At the ωB97M(2)//PBE0-D3(BJ) level, the gas-phase reaction Ir(EtCp)(cod) + HF → IrF(cod) + EtCpH (cod: 1,5-cyclooctadiene) (remark: not checked against measurements) shows a ΔH_rxn at 298 K of 216.8 kJ mol⁻¹. According to r²SCAN, an O atom (bonded to 2 In and 1 Zn; 3.41 Å from the defect) at an O vacancy holding one H (charge +1; as H on metal; the missing O was bonded to 4 In; nearest metals In at 1.9 Å, In at 2.2 Å, In at 2.5 Å, Zn at 2.9 Å and In at 2.9 Å) in amorphous oxide of In and Zn in the atomic ratio 1:2 (remark: such values missed their lab check; a learned potential made the glass) has a ¹⁷O quadrupole coupling C_Q (eQV_zz/h) of 4.44 MHz and an asymmetry parameter of the nuclear quadrupole interaction of 0.86. At the r2SCAN with HSE06 band edges level, interstitial Mo in Pb2ZrTiO6 [R3m] (remark: a lower state may be missing; less sure for a partly filled d or f shell; an unsure finite-size correction; a charge may not be stable; the host's gap is unsure) shows a (6+/5+) level relative to the valence band maximum of 1.72 eV and a (6+/5+) level's depth below the conduction band minimum of 2.16 eV. According to HSE06, Sc-site Sb in ScAl₇N₈ [Cm] (ordered compound, μi set to the pure elements) (remark: a hybrid suits this metal reservoir poorly; not checked against measurements) has a formation energy with the Fermi level at midgap of 5.69 eV, a defect charge state q (EF at midgap) of 2 e, a defect formation energy ΔHD,q (q = +2, EF = EV) of 0.31 eV, a defect formation energy ΔHD,q (q = 0, EF = EV) of 7.25 eV, a defect formation energy ΔHD,q (q = -1, EF = EV) of 12.11 eV and a defect formation energy ΔHD,q (q = -2, EF = EV) of 17.13 eV. At the rev-vdW-DF2//r2SCAN+rVV10 level, the etch step (*Si)SiCl3 + H(g) → *Si• + SiHCl3(g) (H• breaking the last Si-Si back bond; once the site has reacted with 2 Cl2) on Si₀.₅Ge₀.₅(100)-2×1 capped with one Cl per dimer atom (1.22 nm² slab cell) (remark: not checked against measurements; includes the strain of a crowded layer; one random arrangement of the alloy; other bonds change too) shows an overall reaction energy, separated reactants to separated products of -3.44 eV, a ΔE_rxn (separated reactants → adsorbed products, before desorption) of -3.73 eV and a desorption energy of the volatile product of 0.29 eV. According to rev-vdW-DF2, the band of the Si-O stretch of O bonded to Hf and Si (mixed with the Hf-O stretch of O bonded to Hf and Si; one mode per cell) at the reacting site before the step O-HfCl3* + NH3 → O-HfCl2(NH2)* + HCl (earlier: HfCl4 binds at O-H and loses Cl as HCl) on low-cristobalite SiO₂(101) (single-silanol coverage: 4.9 nm⁻²) (1.6 nm² per periodic cell) (remark: such values missed their lab check in r2SCAN+rVV10) has a harmonic normal-mode frequency of 997 1/cm. At the r2SCAN+rVV10 level, an O atom (bonded to C, and to Al of the surface) of intact adsorbed RuCpEt(CO)2 on amorphous Al₂O₃ with a surface OH density of 7.2 nm⁻² (at a coverage of 0.90/nm²) (remark: one small patch, and a learned potential made the glass; the surface is metastable, as it has a lower form) shows an O–C bond length of 1.17 Å, an adsorbate–surface O–Al bond length of 2.20 Å and a height above the topmost non-hydrogen atom of the adsorbate-free surface of 0.1 Å. At the transition-state theory on rev-vdW-DF2//r2SCAN+rVV10 level, the reaction [C4H7O]* + Ru(EtCp)2 → EtCp* + [C4H7O]Ru(EtCp)* (Ru(EtCp)2 = bis(ethylcyclopentadienyl)ruthenium) at a full inhibitor layer of butanal (bound by butanal → C4H7O* + ½ H2; 5.6 per nm²) on bare TiN(100) (1.78 nm² cell, gas at 10 Pa) (remark: not checked against measurements; a structure isn't fully relaxed; from a constrained structure, not a true saddle; with estimated vibrations) shows a log10 of the rate constant from the adsorbed state in s⁻¹ at 250 °C of -61.0. According to PBEsol + non-self-consistent spin-orbit coupling on rescaled r2SCAN geometries, an unsupported Ø 0.46 nm nanowire with [100] axial orientation, made of tungsten silicide [I4/mmm] (4-atom W₂Si₂ repeat unit, axial transport at 300 K) (remark: not checked against measurements; the relaxation wasn't fully converged; functionals differ widely on its moments; run without spin, though it may be magnetic) has a ballistic electrical conductance for a chemical potential shift of -0.2 eV of 3.78 G₀, a ballistic electrical conductance for a chemical potential shift of -0.1 eV of 3.71 G₀, a ballistic electrical conductance for a chemical potential shift of +0.1 eV of 3.95 G₀ and a ballistic electrical conductance for a chemical potential shift of +0.2 eV of 3.36 G₀. At the rev-vdW-DF2 level, Si in place of one Co atom 0.1 Å below the Co/Si-terminated CoSi(100) surface (remark: this method missed its lab check on pure metals; the clean slab may be magnetic; run without spin, though it may be magnetic) shows a Si_Co defect formation energy (μ_Si from solid Si, μ_Co from ferromagnetic bulk Co) of 0.54 eV. According to ωB97M-V//ωB97X-D3(BJ), the gas-phase ion-pair formation e⁻ + TiH3Cl → TiH2Cl⁺ (rearranged) + H⁻ + e⁻ (remark: not checked against measurements; unsure, as CCSD(T) disagrees) has a thermodynamic threshold energy at 0 K of 8.85 eV. According to LAK on r2SCAN geometries, an In atom (neighbours O at 2.14, 2.14, 2.19, 2.31 and 2.38 Å; H at 1.81 Å; nearest metal Zn at 3.17 Å; 1.81 Å from the defect) at interstitial H (charge -1; as H on metal; nearest metals In at 1.8 Å, In at 2.0 Å, In at 3.3 Å, Zn at 3.4 Å and Ga at 3.4 Å) in low-density non-crystalline InGaZnO₄ (mass density 5.53 g/cm³) (remark: such values missed their lab check, which had only other elements; a learned potential made the glass; usually not the lowest form at this charge) has a quadrupole coupling constant C_Q of ¹¹⁵In of -156 MHz and an asymmetry parameter of the nuclear quadrupole interaction of 0.28. At the r2SCAN+rVV10 level, the reaction Si-H* + BCl3 → Si-BCl2* + HCl (ligand exchange on a hydrogen-ended surface) on Si(100)-(2×1), with one H on each dimer atom (1.18 nm² cell) (remark: not checked against measurements) shows an adsorption energy of the reactant before it reacts (negative values mean binding) of -0.26 eV, a reaction energy ΔE, separated reactants → separated products of 0.59 eV, a ΔE_rxn from the separated reactants to the adsorbed products, prior to desorption of 0.40 eV and a desorption energy of the gas-phase product of 0.18 eV. At the LAK ΔSCF on r2SCAN geometries level, an O atom (of a hydroxyl; neighbours Ga at 2.06 Å (which has 5 O), In at 2.25 Å (5 O); H at 0.980 Å; 0.98 Å from the defect) at interstitial H (charge -1; as a hydroxyl; nearest metals Ga at 2.5 Å, In at 2.6 Å, Ga at 2.8 Å, In at 3.2 Å and In at 3.3 Å) in amorphous oxide of In and Ga in the atomic ratio 1:1 (remark: a learned potential made the glass; metals trap two of the electrons, and in HSE06 such forms are almost never as stable as charge +1; without the cell's charged background, about 0.2 eV higher per unit of positive charge) shows a ΔEB(O 1s) with respect to the pristine-film O average of 0.51 eV. According to ωB97M-V//ωB97X-D3(BJ), the gas-phase dissociative ionization e⁻ + W(NMe2) → W + NMe2⁺ + 2 e⁻ (remark: not checked against measurements; includes a large, rough spin-orbit shift; a ground state's spin is unsure; the ion is taken intact, though it has a lower isomer) has a thermodynamic threshold energy at 0 K of 12.42 eV. At the RPBE//rev-vdW-DF2 level, a (101)-oriented Rh₂Si surface [Pnma] (outer planes as cut: Rh/Si/Rh/Rh at depths of 0.0/0.2/0.6/1.4 Å, axes: 5.5 × 3.9 × 7.4 Å) (remark: not checked against measurements) shows a work function of 4.26 eV. According to HSE06-D3(BJ)//r2SCAN+rVV10 with a CCSD(T) cluster correction, the etch step (*N)2(*NH)Si(OH) + HF(g) → (*N)(*NH)SiF(OH) + *NH (HF breaking the Si-N back bond (to *N)) on β-Si3N4(0001) with 6.0 OH and 6.0 NH per nm² (1.50 nm² cell) (remark: not checked against measurements; the surface is metastable, as it has a lower form) has a ΔE_ads prior to reaction (< 0 when bound) of -0.42 eV and a relative energy of the product (separated reactants = 0) of 0.06 eV. According to r2SCAN-D4//ωB97X-D3(BJ), the gas-phase dissociative ionization e⁻ + SeHPh → SePh⁺ + H + 2 e⁻ (remark: not checked against measurements) has a thermodynamic threshold energy at 0 K of 11.09 eV. According to transition-state theory on RPBE with r2SCAN+rVV10's prefactor, a single Ir adatom at a B-type step on Ir(111) with Cu in every other edge site (remark: the same calculation in r2SCAN+rVV10 missed its lab check on barriers; the adatom is metastable, as it's lower once it enters or rearranges the surface; the added element's arrangement is assumed) has a k_terrace per path for hopping (T = 25 °C) of 94000 s⁻¹, a k_terrace per path for hopping (T = 100 °C) of 2.9e+06 s⁻¹, a k_terrace per path for hopping (T = 250 °C) of 1.5e+08 s⁻¹ and a k_terrace per path for hopping (T = 400 °C) of 1.3e+09 s⁻¹. According to TASK on r2SCAN geometries, heavily zinc-doped GaN (P63mc, 6.25% of the gallium replaced, 2.7×10²¹ dopant atoms/cm³) (periodically doped with neutral impurities, r2SCAN cell parameters from before doping, excluding SOC) (remark: the same calculation in HSE06 missed its lab check) has a calculated doping-induced band gap change between the host-like band edges of -0.156 eV. At the harmonic transition-state theory on optB88-vdW//rev-vdW-DF2 level, CH₃CH(CH₃)O* decomposition to CH₃C(CH₃)O* + H* on the Si termination of C49-TiSi₂(021) in the a < c < b cell setting (remark: the same calculation in rev-vdW-DF2 missed its lab check on barriers) shows a log10 k_fwd (s⁻¹) at 200 °C of -2.4, a log10 k_fwd (s⁻¹) at 300 °C of 0.3 and a log10 k_fwd (s⁻¹) at 400 °C of 2.3. According to ωB97M-V/SMD//B3LYP-D4, INT2 on the aqueous-phase pathway for Si–N bond breaking by HF in the Si(NHSiH₃)₂F-NHSiH₃ cluster model of silicon nitride (3 further explicit waters, etchant at 1 mol/L, associative path; at this point: adduct) has a Si–N(leaving group) Wiberg bond index of 0.52, an IAO partial charge of the central Si of 1.83 e and a leaving N atom charge (IAO) of -0.95 e. At the LAK on r2SCAN geometries level, the 14 Zn atoms in amorphous multicomponent oxide with In, Ga and Zn cations in a mole ratio of 2:2:1 (defect-free quenched configuration #3) (remark: such values missed their lab check; a learned potential made the glass) shows an all-site mean magnitude of C_Q (eQV_zz/h) for ⁶⁷Zn of 25.0 MHz, a mean absolute ⁶⁷Zn quadrupolar coupling constant C_Q over the 8 sites coordinated by 4 O atoms of 22.4 MHz and a mean absolute ⁶⁷Zn quadrupolar coupling constant C_Q over the 3 sites coordinated by 5 O atoms of 19.1 MHz. According to RPBE on r2SCAN geometries, dissolved Ni in Ta2N [P-31m] (rich limits set by the pure elements or spontaneous vacancies, ignoring other compounds) (remark: the same calculation in r2SCAN missed its lab check) has an activation energy for Ta-vacancy-mediated diffusion at equilibrium under Ta-rich conditions, referenced to the most stable site of 5.00 eV and a N-rich equilibrium activation enthalpy of diffusion via V_Ta, with its most stable site as the zero of energy of 3.83 eV.